Computed values

Within HSE, SnAg$_{2}$SrS$_{3}$Se (space group P1, #1) (+1.5% uniaxial strain along [010], other dimensions held) (remark: doubtful: a control may not isolate what it is meant to, or may not be quite as described) is found to have a theoretical band gap of 1.13 eV.

Within BLYP, Fe$_{3}$VZr$_{2}$ (space group R-3m, #166) (spins 120° order) is found to have a theoretical band gap of 0.00 eV.